solid Sc(C5H5)3, molecular crystal, space group P212121, 4 formula units per primitive cell, hypothetical packing copied from the Yb analogue by rev-vdW-DF2 (remark: this method missed its lab check on differences between like compounds; probably too high, as the crystal has no thermal expansion or disorder) → molar entropy of sublimation at T = 298 K and p = 1 bar 201 J/(mol K)
sublimation Al2(NHtBu)2Cl4(s) → Al2(NHtBu)2Cl4(g), molecular solid, space group: P21/c, formula units per primitive cell: 2, packing: hypothetical, from the Ga analog by rev-vdW-DF2 (remark: this method missed its lab check on differences between like compounds; probably too high, as the crystal has no thermal expansion or disorder; a very soft mode may overstate the entropy and pressure) → molar entropy of sublimation at T = 298 K and p = 1 bar 227 J/(mol K)